Computed values

When potassium manganese chloride (K6MnCl8) (Fm-3m, no. 225) is calculated with PET-OMat-S (machine-learned potential), the bulk modulus K is 16 GPa.
We ran DFT-PBEsol on ordered GeS0.5Se0.5 (R-3m, no. 166) and found that its bulk modulus K is 68 GPa.